First-principles data

We ran r2SCAN+rVV10 on a (010) slab of As2O2S (space group No. 14) and found that its VBM depth below vacuum is 6.31 eV.

We ran r2SCAN on a (100) slab of MgBeSi2As4 (space group No. 82) and found that its VBM depth below vacuum is 4.90 eV.

We ran r2SCAN on a (10-1) slab of Ac2Ge2O7 (space group No. 14) and found that its VBM depth below vacuum is 5.12 eV.

When a (100) slab of NaCoPtO4 (space group No. 62) (nonmagnetic calculation) is calculated with r2SCAN, the VBM depth below vacuum is 4.24 eV.

When a (0001) slab of ScSb3Te6 (space group No. 166) is calculated with r2SCAN+rVV10, the VBM depth below vacuum is 5.35 eV.

We ran r2SCAN+rVV10 on a (100) slab of BiInS (space group No. 12) and found that its VBM depth below vacuum is 4.90 eV.

We ran r2SCAN+rVV10 on a (001) slab of RuN3Cl2 (space group No. 2) and found that its VBM depth below vacuum is 6.32 eV.

We ran r2SCAN+D4 on a (0001) slab of HfS2 (space group No. 194) and found that its VBM depth below vacuum is 6.95 eV.

We ran r2SCAN+rVV10 on the (010) surface of PtSnS (space group Pca21) and found that its VBM depth below vacuum is 5.77 eV.

When a (010) slab of PtGeS (space group No. 29) is calculated with r2SCAN+D4, the VBM depth below vacuum is 5.84 eV.

When the (11-20) surface of HgInPSe (space group R3m) is calculated with r2SCAN+rVV10, the VBM depth below vacuum is 5.53 eV.

We ran r2SCAN+rVV10 on a (100) slab of BaCu2O4 (space group No. 128) and found that its VBM depth below vacuum is 5.74 eV.